Formula; Symmetry; System; Method; Remark; Result
tetragonal As₂HfNi₄; No. 136; -; DFT-r2SCAN; -; "superconducting gap 0.092 meV; London penetration depth 70 nm; coherence length 410 nm; Sommerfeld coefficient with phonon enhancement 21 mJ/(K² mol of formula units); states of both spins at Fermi level 0.88 per eV per atom; plasma energy 3.4 eV"
hexagonal NH₄In(C₂O₄)₂·2H₂O; No. 180; -; r²SCAN+rVV10 and r²SCAN; -; "elastic constant (C11) 60.0 GPa; elastic constant (C12) 37.0 GPa; elastic constant (C13) 40.7 GPa; elastic constant (C33) 53.4 GPa; elastic constant (C44) 10.6 GPa"
phi-AgIn₂; -; Ag 3d5/2 core electrons; DFT-HSE06; -; binding energy from the Fermi level 366.87 eV
Fe2VSi; Fm-3m; -; DFT-r2SCAN; -; strongest Raman line 284 cm-1
tetragonal O₆ScTaV; No. 102; -; r²SCAN+U and HSE06; has imaginary modes; "electronic permittivity 5.33; refractive index 2.31; birefringence 0.044; reflectance below the gap 0.156; electronic polarisability 14.1 Å³ per formula unit; highest polar longitudinal frequency 838 cm-1"
PbErCuSe3; Pnma; -; DFT-r2SCAN; -; "rms displacement along one axis at 298 K (Pb) 0.177 Å; rms displacement along one axis at 298 K (Er) 0.097 Å; rms displacement along one axis at 298 K (Cu) 0.130 Å; rms displacement along one axis at 298 K (Se) 0.100 Å"
Ni(SCN)2; C2/m; -; r²SCAN+rVV10; -; "mean phonon frequency (Ni) 182 cm-1; mean phonon frequency (C) 755 cm-1; mean phonon frequency (N) 601 cm-1; mean phonon frequency (S) 272 cm-1"
tetragonal SnSr₄Te₅; No. 139; -; r²SCAN + spin-orbit coupling; The undoped crystal's own electrons and holes change the coefficient by 10 μV/K or more up to 10¹⁸ per cm³ at 900 K, and the second set's often at heavier doping and lower temperature too. Those values hang on the gap, and on giving electrons and holes the same relaxation time. r2SCAN usually makes a gap too narrow. HSE06 gives these bands a gap of 1.08 eV; "undoped Seebeck coefficient with scattering by density of states (600 K) 128 μV/K; undoped Seebeck coefficient with scattering by density of states (900 K) 93 μV/K"